## Pb5Se4Te (R-3m, rhombohedral), -2% equibiaxial strain in (0001)
SevenNet-0 (machine-learned potential) results
lowest Γ-point phonon frequency excluding acoustic modes (imaginary reported as negative): 27.23 1/cm